Simulation summary

NaB3H8 [Pmmn] was studied in r²SCAN+rVV10, where its mass per unit volume equals 1.04 g/cc.
Within r²SCAN+U, B2NiO16S4 [C2/c, no. 15] is found to have a mass per unit volume of 2.86 g/cc.
Al3Ba5F19 [I4/m, no. 87] was studied in r2SCAN, where its mass per unit volume equals 4.72 g/cc.
Within r2SCAN, O6Sr3Ta [C2/m, no. 12] is found to have a mass per unit volume of 5.79 g/cc.
Ba2In4Pd3Sn [P-4m2, no. 115] was studied in r2SCAN, where its mass per unit volume equals 7.54 g/cc.
Ba6InMg2 [Fmmm, no. 69] was studied in r2SCAN, where its mass per unit volume equals 3.67 g/cc.
Within r2SCAN, As2Cu4Sr [R-3m, no. 166] (remark: elastically unstable) is found to have a mass per unit volume of 6.93 g/cc.
BaCaSiS4 [P21/m] was studied in r²SCAN+rVV10 (remark: elastically unstable), where its mass per unit volume equals 3.24 g/cc.
La2SnZn3 [Fmmm, no. 69] was studied in r2SCAN, where its mass per unit volume equals 6.65 g/cc.
La2NiO6Pd [C2/m, no. 12] was studied in r²SCAN+U (remark: elastically unstable), where its mass per unit volume equals 7.32 g/cc.
Within r2SCAN, EuMg3Ge3 [Cmcm] is found to have a mass per unit volume of 4.70 g/cc.
Within r2SCAN, BCl4KO12S4 [Cc, no. 9] is found to have a mass per unit volume of 2.04 g/cc.
Within r2SCAN, AgIn4Ti2 [I4/mmm, no. 139] (remark: elastically unstable) is found to have a mass per unit volume of 7.22 g/cc.
Within r2SCAN, InSbTi6 [Pm-3, no. 200] is found to have a mass per unit volume of 5.96 g/cc.
C10H14CuIS2 [C2/m, no. 12] was studied in r²SCAN+rVV10, where its mass per unit volume equals 2.05 g/cc.
Within r2SCAN, Ba6Bi6O17 [Immm, no. 71] is found to have a mass per unit volume of 7.76 g/cc.